Calculations on Y on W's site in WC (P-6m2) with DFT (r2SCAN) (remark: not checked against measurements; may not be converged with the cell's size) yield a solution energy (against bulk Y and bulk W) of 4.08 eV.